Simulation summary

| Formula | Symmetry | Method | Result |
|---|---|---|---|
| AsPRh | #14 | r²SCAN | effective mass of electrons at an angle of 3° to the normal of the (100) plane 0.79 m_0; electron effective mass along [010] 1.9 m_0; electron effective mass at 3° from the c axis 2.6 m_0 |
| Ag2Rh2TiS6 | C2/m | r²SCAN | electron effective mass along [010] 0.55 m_0; electron effective mass along a direction 8° from the reciprocal axis c* 1.4 m_0; me* at 8° from a 2.8 m_0 |
| zinc cobalt fluoride ZnCo2F6 | #162 | r2SCAN+U | me* in the ab plane 0.65 m_0; electron effective mass along c 0.70 m_0 |
| lanthanum copper selenide LaCu3Se3 | #148 | r²SCAN | me* in the ab plane 0.93 m_0; electron effective mass along c 0.81 m_0 |
| calcium cadmium oxide CaCdO2 | #123 | r²SCAN | me* in the ab plane 0.22 m_0; electron effective mass along c 0.21 m_0 |
| radium dysprosium silver sulfide RaDyAgS3 | #12 | r2SCAN+rVV10 | electron effective mass along [010] 0.33 m_0; electron effective mass at 2° from the c axis 0.40 m_0; effective mass of electrons at an angle of 2° to the normal of the (100) plane 1.1 m_0 |
| BaC2NiO6 | #148 | r2SCAN+U | me* in the ab plane 3.6 m_0 |
| C12H16N2O4S2 | #4 | r2SCAN+rVV10 | electron effective mass along [010] 9.9 m_0; me* at 2° from a 23 m_0 |
| K2N4NiO12 | #9 | r2SCAN+U | electron effective mass along [010] 4.9 m_0; electron effective mass along a direction 7° from the reciprocal axis c* 26 m_0; me* at 7° from a 30 m_0 |
| Ca2VO4Cl | Pbcm | r²SCAN | electron effective mass along [010] 3.8 m_0; electron effective mass along c 8.5 m_0; a-axis electron effective mass 22 m_0 |
| AsBePSn | #9 | r²SCAN | me* at 3° from a 0.25 m_0; electron effective mass along [010] 0.25 m_0; electron effective mass along a direction 3° from the reciprocal axis c* 1.6 m_0 |
| AgAs2O6 | C2/c | r²SCAN | me* at 2° from a 3.4 m_0; electron effective mass along [010] 4.4 m_0; electron effective mass along a direction 2° from the reciprocal axis c* 7.0 m_0 |
| rubidium tantalum telluride Rb2TaTe3 | #2 | r2SCAN+rVV10 | conduction-band effective mass at 19° from [1−1−1] 1.7 m_0; conduction-band effective mass at 11° from [11−1] 2.2 m_0; conduction-band effective mass at 24° from [101] 8.0 m_0 |
| Rb2PmSmTe4 | P2/m | r2SCAN+rVV10 | electron effective mass along a direction 2° from the reciprocal axis c* 0.73 m_0; electron mass transverse to that direction 0.43 m_0 |
| cesium beryllium sulfide Cs2BeS2 | #14 | r2SCAN+rVV10 | electron effective mass along [010] 0.40 m_0; me* at 7° from a 0.44 m_0; electron effective mass along a direction 7° from the reciprocal axis c* 0.53 m_0 |
| mercury tin bromide HgSn2Br6 | #12 | r2SCAN+rVV10 | electron effective mass along [010] 0.96 m_0; conduction-band effective mass at 26° from [101] 1.0 m_0; conduction-band effective mass at 2° from [10−1] 2.2 m_0 |
| Sn2SiS4 | P21/c | r2SCAN+rVV10 | effective mass of electrons at an angle of 31° to the normal of the (100) plane 0.44 m_0; electron effective mass along [010] 1.3 m_0; electron effective mass at 31° from the c axis 1.3 m_0 |
| calcium magnesium oxide Ca2MgO3 | #71 | r²SCAN | a-axis electron effective mass 0.44 m_0; electron effective mass along c 0.60 m_0; electron effective mass along [010] 1.5 m_0 |
| lithium strontium manganese chloride Li2SrMnCl8 | #2 | r2SCAN+U+rVV10 | me* at 17° from a 6.2 m_0; conduction-band effective mass at 24° from [1−11] 21 m_0; conduction-band effective mass at 13° from [1−1−1] 44 m_0 |
| F3MoO2Rb | #74 | r²SCAN | electron effective mass along [010] 3.1 m_0; a-axis electron effective mass 3.1 m_0; electron effective mass along c 16 m_0 |
| CdF8H2Pd | #12 | r2SCAN+rVV10 | electron effective mass along c 2.4 m_0; electron effective mass along [010] 3.5 m_0 |
| thallium holmium scandium sulfide Tl3Ho2ScS6 | #12 | r2SCAN+rVV10 | electron effective mass along a direction 9° from the reciprocal axis c* 0.81 m_0; me* at 9° from a 1.0 m_0; electron effective mass along [010] 1.1 m_0 |
| Y2O2(SO4) | C2/c | r²SCAN | electron effective mass along [010] 0.77 m_0; electron effective mass at 3° from the c axis 0.97 m_0; effective mass of electrons at an angle of 3° to the normal of the (100) plane 3.3 m_0 |
| C20H22F4I2N4O2 | P-1 | r2SCAN+rVV10 | me* at 2° from a 1.9 m_0; electron effective mass at 3° from the normal to the ac plane 4.0 m_0; electron effective mass along a direction 3° from the reciprocal axis c* 37 m_0 |